Calculated properties

Crystal; Space group; System; Theory; Calculated bandgap [eV]; measured
InGa2AlSb4; Cm; P = 6 GPa; mBJ; 1.0; -
BN; Fmm2; +2% strain along [010], no Poisson relaxation; GFN1-xTB (tight binding); 3.8; unstrained BN (hexagonal, P63/mmc): band gap 6.0 eV